crystal & space group & case & method & result \\
\hline
Sn2Ti2SSe7 & P3m1 & +0.8% uniaxial strain along [11-20] & rev-vdW-DF2 & lattice parameter along the a axis 3.693 Å; unit-cell parameter c 24.12 Å; density 5.325 g/cm³; average nearest-neighbor distance ⟨d$_{NN}$⟩ 2.619 Å; minimum distance from Sn to its nearest neighbors 2.697 Å; d$_{max}$ from Sn to its first coordination shell 2.705 Å \\
InAl2P3 & Pmm2 & -2.4% biaxial strain in the (010) plane & GGA-PBE & lattice parameter along the a axis 3.896 Å; unit cell dimension b 12.19 Å; unit-cell parameter c 5.511 Å; density 3.320 g/cm³; average nearest-neighbor distance ⟨d$_{NN}$⟩ 2.390 Å; minimum distance from Al to its nearest neighbors 2.347 Å \\
SnC & R3m, rhombohedral & biaxially strained by +0.75% in the (0001) plane & GGA-PBE & lattice parameter along the a axis 3.622 Å; unit-cell parameter c 43.95 Å; density 6.522 g/cm³; average nearest-neighbor distance ⟨d$_{NN}$⟩ 2.207 Å; minimum distance from C to its nearest neighbors 2.205 Å; d$_{max}$ from C to its first coordination shell 2.213 Å \\
ScBi$_{2}$FeO$_{6}$ & R3, rhombohedral & biaxially strained by -2% in the (0001) plane & GGA-PBE & lattice parameter along the a axis 5.601 Å; unit-cell parameter c 14.62 Å; density 7.710 g/cm³; average nearest-neighbor distance ⟨d$_{NN}$⟩ 2.064 Å; minimum distance from Fe to its nearest neighbors 1.968 Å; d$_{max}$ from Fe to its first coordination shell 2.171 Å \\